- ordered AlP0.4As0.2Sb0.4 (space group R3m), -1% biaxial strain in the (0001) plane: r²SCAN energy relative to the unstrained cell 2.389 meV/atom, mean in-plane stress, positive in tension -1.592 GPa
- NaLi2BiBr6 (sodium lithium bismuth bromide) (space group R-3): B1WC computed band gap 4.31 eV